First-principles data

| formula | symmetry | case | method | remark | VBM depth below vacuum [eV] | expt. |
|---|---|---|---|---|---|---|
| ordered Hf0.8Zr0.2Se2 | C2/m, #12 | 2D slab, 1 layer | DFT (LDA) | - | 5.91 | - |
| rock salt RbF (001) surface | - | 17.2 Å film | DFT (PBE) | - | 5.67 | - |
| SnSSe | C2/m | sheet, 3 layers | PBE+D3(BJ) | - | 6.14 | - |
| GeSi3H | - | 2D slab, with F for the outermost H | DFT (PBEsol) | - | 6.81 | - |
| wurtzite GaSb | P63mc | (10-10) surface, 11.2 Å film | DFT (PBEsol) | - | 4.51 | GaSb (F-43m): ionisation energy = 4.76 eV |
| SrCl2 | - | (010) film, about 13 Å thick | LAK | - | 7.96 | - |
| BiSbS3 | Cm | sheet, 2 layers | HSE06@PBE | doubtful | 6.15 | - |
| w-BN | P63mc | (11-20) surface, 10.2 Å film | HSE06@PBE | - | 7.61 | - |
| In3PAsSb (010) surface | Cm, #8 | 8.7 Å film | DFT (PBEsol) | - | 4.90 | - |
| CdZn2S3 (100) surface | I-4m2, #119 | 5.9 Å film | RPBE | - | 5.82 | - |
| GaSe | - | V_Se (q = 0) center in a sheet, 36-atom cell | DFT (r2SCAN) | - | 5.63 | - |
| NaMo3Se3 | P63/m | (0001) surface, 4.5 Å film | DFT (PBE) | - | 4.27 | - |
| ordered Sn0.5Ge0.5O2 (001) surface | P2_1/c, #14 | 7.4 Å film | hybrid DFT (HSE06) | - | 8.49 | - |
| Na3As-type Rb3Sb (0001) surface | - | 16.7 Å film | PW91 | - | 1.19 | Rb3Sb (P63/mmc): ionisation energy = 2.2 eV (film, effective photoemission threshold of photocathode) |
| PbWS4 | I41/a | (001) surface, 7.8 Å film | DFT (PBEsol) | - | 6.04 | - |
| orthorhombic CaCl2 (010) surface | Pnnm, #58 | 16.0 Å film | DFT (r2SCAN) | - | 8.14 | - |